Simulation summary

According to SevenNet-l3i5 (machine-learned potential), Cu6ZnBi (Pmm2) (+2% biaxial strain in the (010) plane) has a volume of 14.6 Å³/atom.
At the PET-OMat-S (machine-learned potential) level, Mg5S4Te (I-4m2) shows a shear modulus (Hill average) of 17.40 GPa, a Young's modulus (Hill average) of 46.64 GPa, an elastic constant C11 of 79.09 GPa, an elastic constant C12 of 27.72 GPa, an elastic constant C13 of 41.35 GPa and an elastic constant C33 of 60.06 GPa.